{"compound": "In-Ga-O in the amorphous phase (In:Ga at. ratio 1:5)", "system": "60 Ga atoms, pristine, quenched model 5", "method": "r2SCAN", "remark": "such values missed their lab check; a learned potential made the glass", "mean size of the quadrupole coupling C_Q of ⁷¹Ga (over all) [MHz]": 17.5, "mean size of the quadrupole coupling C_Q of ⁷¹Ga (over the 34 bonded to 4 O) [MHz]": 17.2, "mean size of the quadrupole coupling C_Q of ⁷¹Ga (over the 25 bonded to 5 O) [MHz]": 17.1}
{"compound": "In-Ga-O in the amorphous phase (In:Ga at. ratio 2:1)", "system": "24 Ga atoms, pristine, quenched model 7", "method": "r2SCAN", "remark": "such values missed their lab check; a learned potential made the glass", "mean size of the quadrupole coupling C_Q of ⁷¹Ga (over all) [MHz]": 19.4, "mean size of the quadrupole coupling C_Q of ⁷¹Ga (over the 14 bonded to 4 O) [MHz]": 21.2, "mean size of the quadrupole coupling C_Q of ⁷¹Ga (over the 10 bonded to 5 O) [MHz]": 16.8}
{"compound": "amorphous phase of In-Ga-Zn-O with 1:3:6 cation stoichiometry", "system": "21 Ga atoms, pristine, quenched model 8", "method": "r2SCAN", "remark": "such values missed their lab check; a learned potential made the glass", "mean size of the quadrupole coupling C_Q of ⁷¹Ga (over all) [MHz]": 14.1, "mean size of the quadrupole coupling C_Q of ⁷¹Ga (over the 20 bonded to 4 O) [MHz]": 13.8}
{"compound": "In-Ga-O in the amorphous phase (In:Ga at. ratio 1:1)", "system": "36 Ga atoms, pristine, quenched model 8", "method": "r2SCAN", "remark": "such values missed their lab check; a learned potential made the glass", "mean size of the quadrupole coupling C_Q of ⁷¹Ga (over all) [MHz]": 17.1, "mean size of the quadrupole coupling C_Q of ⁷¹Ga (over the 20 bonded to 4 O) [MHz]": 17.1, "mean size of the quadrupole coupling C_Q of ⁷¹Ga (over the 16 bonded to 5 O) [MHz]": 17.0}
{"compound": "amorphous In-Ga-Zn oxide (In:Ga:Zn = 10:1:1)", "system": "6 Ga atoms, defect-free, quenched sample 7", "method": "r2SCAN", "remark": "such values missed their lab check; a learned potential made the glass", "mean size of the quadrupole coupling C_Q of ⁷¹Ga (over all) [MHz]": 14.6, "mean size of the quadrupole coupling C_Q of ⁷¹Ga (over the 4 bonded to 4 O) [MHz]": 13.1}
{"compound": "In-Ga-O in the amorphous phase (In:Ga at. ratio 3:1)", "system": "18 Ga atoms, pristine, quenched model 7", "method": "r2SCAN", "remark": "such values missed their lab check; a learned potential made the glass", "mean size of the quadrupole coupling C_Q of ⁷¹Ga (over all) [MHz]": 16.2, "mean size of the quadrupole coupling C_Q of ⁷¹Ga (over the 10 bonded to 4 O) [MHz]": 14.4, "mean size of the quadrupole coupling C_Q of ⁷¹Ga (over the 6 bonded to 5 O) [MHz]": 20.4}
{"compound": "amorphous In-Ga oxide (In:Ga = 1:2)", "system": "48 Ga atoms, defect-free, quenched sample 8", "method": "HSE06 on r2SCAN geometries", "remark": "such values missed their lab check; a learned potential made the glass", "mean size of the quadrupole coupling C_Q of ⁷¹Ga (over all) [MHz]": 17.5, "mean size of the quadrupole coupling C_Q of ⁷¹Ga (over the 31 bonded to 4 O) [MHz]": 16.8, "mean size of the quadrupole coupling C_Q of ⁷¹Ga (over the 15 bonded to 5 O) [MHz]": 19.5}